Zn3MgO [Pm-3m, No. 221] by HSEsol+SOC → calculated bandgap 0.00 eV